## Ag2Si2Yb(100) surface (space group I4/mmm, No. 139), 6.2 Å thick film
PBEsol results
γ_surf: 1.4 J m⁻²

## GeZr2(10-10) surface (space group P-62m, No. 189), 19.2 Å thick film
r2SCAN results
vacuum work function: 3.6 eV

## CMg2Y6(001) surface (space group C2/m, No. 12), 22.7 Å thick film
v2-sregTM results
average DOS within approximately ±0.2 eV of the Fermi level: 1.178 states/eV per atom

## MoSi8Ta5 (space group Amm2, No. 38)
LDA results
remark: doubtful: it includes the strain energy of another functional's geometry
formation energy: -0.4 eV per atom

## BaNiSi, (001) film, about 8 Å thick (on the ordered crystal's own axes), with Pb for the outermost Si
HSE06 results
remark: doubtful
vacuum work function: 4.2 eV

## CuNi, thin film exposing the (001) face, ca. 12 Å thick, outermost copper exchanged for manganese
mBEEF results
vacuum work function: 4.5 eV

## LiS2Sn (space group R-3m, No. 166)
PBEsol results
V/N: 19 Å^3/atom

## Mo7Ta (space group R-3m, No. 166)
HSE06 results
average DOS within approximately ±0.2 eV of the Fermi level: 0.383 states/eV per atom

## AuCu3InSb (space group R3m, No. 160)
r2SCAN results
volumetric mass density: 10.31 g/cm^3
mean nearest-neighbour distance: 2.725 angstrom
lattice parameter along the a axis: 5.186 angstrom
lattice constant c: 12.95 angstrom
average distance between Cu and its 6 nearest neighbours: 2.604 angstrom
average distance between Au and its 6 nearest neighbours: 2.627 angstrom

## MnPt6Y (space group P4/mmm, No. 123), Cu dopant on a Pt site (next to 4 Mn and 8 Pt), 1/24 substitution
r2SCAN results
remark: doubtful
net spin magnetic moment per cell: 18.65 μ_B

## MnCuGa (space group P-62m)
PBEsol results
elastic constant C13: 81.68 GPa
elastic constant C33: 220.2 GPa
elastic constant C44: 65.85 GPa
largest local magnetic moment (spin contribution): 3.011 μ_B
Poisson's ratio from the Hill-averaged bulk and shear moduli: 0.278
longitudinal sound velocity vl (polycrystalline): 5.272 km/s

## Al4AsCdP2SbSe (space group Pm, No. 6)
PBEsol results
formation energy: -0.4 eV per atom